r2SCAN+rVV10 predicts that the point defect Se_F in K2TlGaF6 (R-3) (1 in 18) has a substitution energy of 4.89 eV. PBEsol predicts that the point defect Te_S in a sheet of InGeS3 (4.17% Te) (remark: doubtful) has an ionisation energy of 6.24 eV. MACE-MPA-0 (machine-learned potential) predicts that Tl2AlGaSe4 (I-42m) has a ΔEf of -0.67 eV/atom. r2SCAN predicts that the point defect Al_Pt in CoPtCu2 (P4mm) (1 in 8) has a lattice parameter along the a axis of 2.641 Å, a cell parameter along the c axis of 7.112 Å, a ⟨dNN⟩ (dopant site, 12-fold coordination) of 2.622 Å and a volume change per atom of -0.325 %. HSE06 gives In13SnP8As4Sb2 (C2) a theoretical largest gap near EF of 0.310 eV and a theoretical HOMO-LUMO gap of 0.000 eV. r2SCAN predicts that the point defect La_Ca in Sr5Ca2 (C2/m) (1 in 8) has a lattice parameter along the a axis of 13.28 Å, a unit-cell parameter b of 5.918 Å, a cell parameter along the c axis of 9.426 Å, a ⟨dNN⟩ (dopant site, 12-fold coordination) of 4.174 Å and a volume change per atom of -0.477 %. HSE06 predicts that a (010)-oriented surface of MgCdSSe (Cm) (6.3 Å film) has a theoretical lowest direct bandgap of 3.273 eV. r2SCAN predicts that BaSrTiSnO6 (F-43m) has a theoretical band gap Eg of 3.49 eV.